Computed values

Task: estimate the VASP (PBEsol with hybrid band edges) result for WS2, doped with 10^20.43 cm⁻³ Nb, grown at 650 °C with anion share 0.85 (remark: an upper limit).
Answer: log10 of the compensating charge density in cm⁻³ 12